HSE06 hybrid DFT predicts that B2CaO6Zr (R-3) has an energy of formation of -3.1 eV/atom.
r2SCAN+rVV10 predicts that MoO8V2 (Cmm2) has an energy of formation of -2.3 eV/atom.
r2SCAN meta-GGA predicts that AuMnSe4 (P2/m) has an energy of formation of -0.3 eV/atom.
r2SCAN meta-GGA gives GePr2Rh2 (C2/c) an energy of formation of -0.8 eV/atom.
r2SCAN meta-GGA predicts that O24TmY15 (C2) has an energy of formation of -3.9 eV/atom.
r2SCAN meta-GGA gives Pr2Ni2In (P4/mbm) an energy of formation of -0.4 eV/atom.
r2SCAN0 predicts that BaF7Ta (Pa-3) has an energy of formation of -3.9 eV/atom.
r2SCAN meta-GGA predicts that AlB2Cr2 (Cmmm) has an energy of formation of -0.4 eV/atom.
r2SCAN+rVV10 predicts that Ga2Mg3Se6 (R3) has an energy of formation of -1.1 eV/atom.
r2SCAN+rVV10 gives Cd3Cl3Sb (Pm) an energy of formation of -0.8 eV/atom.
r2SCAN meta-GGA gives CuSc2Si2 (P4/mbm) an energy of formation of -0.7 eV/atom.
r2SCAN meta-GGA gives Al5Pt3Th2 (Cmc2_1) an energy of formation of -1.0 eV/atom.
r2SCAN meta-GGA gives KScTe4 (P4/nbm) an energy of formation of -1.0 eV/atom.
r2SCAN meta-GGA gives BaBiBS4 (C2/m) an energy of formation of -1.1 eV/atom.
r2SCAN meta-GGA predicts that Cu3NbS2Se2 (Cmm2) has an energy of formation of -0.7 eV/atom.
r2SCAN meta-GGA gives SmMgAl4 (F-43m) an energy of formation of -0.3 eV/atom.
r2SCAN meta-GGA gives UB12 (Fm-3m) an energy of formation of -0.3 eV/atom. As measured, it has a formation enthalpy of -433.2 kJ/mol, or -0.3454 eV/atom (298 K).
r2SCAN meta-GGA predicts that Cu5Si2 (Cmcm) has an energy of formation of 0.0 eV/atom.
r2SCAN+rVV10 gives Be2CaN2 (I4/mcm) an energy of formation of -1.3 eV/atom.
r2SCAN+rVV10 predicts that Pd2Se3 (Pbcn) has an energy of formation of -0.3 eV/atom.
r2SCAN+U gives Al2Ga2O9Sb2 (Pbam) an energy of formation of -2.4 eV/atom.
r2SCAN meta-GGA predicts that defect chalcopyrite In2Te4Zn has an energy of formation of -0.5 eV/atom.
DFT (PBEsol) predicts that La5NaTe8 (I-4) has an energy of formation of -1.6 eV/atom.
r2SCAN+rVV10 predicts that Bi2MgSr (I4/mmm) has an energy of formation of -0.7 eV/atom.
r2SCAN+rVV10 gives CdGeIn2N4 (Pmn2_1) an energy of formation of -0.2 eV/atom.
HSE06 hybrid DFT predicts that AlNOZn (Pca2_1) has an energy of formation of -1.6 eV/atom.
r2SCAN meta-GGA predicts that RhZr3 (I-42m) has an energy of formation of -0.4 eV/atom.
r2SCANh gives BaO9Ti4 (Pmmn) an energy of formation of -3.4 eV/atom.
r2SCAN meta-GGA predicts that GdCo2In (Pmma) has an energy of formation of -0.3 eV/atom.
DFT (PBEsol) gives BaAgO2 (P4/mmm) an energy of formation of -1.5 eV/atom.
HSE06 hybrid DFT gives Li2GeO3 (Cmc21) an energy of formation of -2.0 eV/atom.
r2SCAN+rVV10 predicts that CuInMgTe3 (Cm) has an energy of formation of -0.5 eV/atom.